Calculated properties

BaHSI (space group P63mc, no. 186) by HSE06 (remark: doubtful) => hole mass (harmonic mean over directions) 4.676 m_e
BaLuFe2O5 (space group P4/mmm) by r²SCAN (remark: doubtful) => energy of formation -2.52 eV per atom